crystal & space group & functional & modulus of elasticity in shear [GPa] & tensile modulus [GPa] & experimental value \\
\hline
AlBN₂ & No. 122 & r²SCAN & 191 & 466 & - \\
Mg3Rh2H12 & P-3 & r²SCAN & 19 & 50 & - \\
beta-MnNaO₂ & - & r²SCAN+U & 71 & 173 & - \\
Li3Fe2O5 & Cc & r²SCAN+U & 83 & 200 & - \\
Y₃BO₃N₂ & No. 187 & r²SCAN & 43 & 117 & - \\
Ni2Pd9InSe2 & P4/mmm & r²SCAN & 45 & 123 & - \\
GaMn₃Ti₄ & No. 229 & PBEsol & 77 & 201 & - \\
VBO₄ & No. 141 & r²SCAN & 180 & 445 & - \\
AlNb₃C & No. 63 & r²SCAN & 105 & 267 & - \\
Mn3Co2 & R-3m & r²SCAN & 80 & 196 & - \\
MnSb₃ & No. 204 & r²SCAN & 29 & 70 & - \\
MnSO₅H & No. 15 & r²SCAN+U & 28 & 71 & - \\
Mg₃Na₂F₈ & No. 12 & r²SCAN & 25 & 65 & - \\
Nb3Mn & Cmmm & r²SCAN & 67 & 176 & - \\
Sr4NiRuO8 & Cmmm & r²SCAN & 66 & 169 & - \\
SbC₂N₂F₅ & No. 63 & r²SCAN+rVV10 & 7 & 18 & - \\
CoO & Ama2 & r²SCAN+U & 68 & 181 & CoO (cubic, Fm-3m): Young's modulus 186 GPa (293 K, polycrystal average from single-crystal data); CoO (rock salt, Fm-3m): shear modulus 72 GPa (single crystal, 300 K, Hill average from single-crystal constants, resonance) \\
Fe₂O₂(OH)₂·H₂O & No. 4 & r²SCAN+U+rVV10 & 57 & 146 & - \\
GeO & P21/c & r²SCAN+rVV10 & 25 & 58 & - \\
VFeNiO₅ & No. 15 & r²SCAN+U & 64 & 167 & - \\
ordered NiSb₀.₂₅As₀.₇₅ & No. 11 & r²SCAN & 51 & 137 & - \\
PbO & No. 72 & r²SCAN+rVV10 & 15 & 38 & - \\
Ta₃Hf₄ & No. 191 & r²SCAN & 19 & 55 & - \\
BiHgLi & No. 62 & r²SCAN+D4 & 12 & 31 & - \\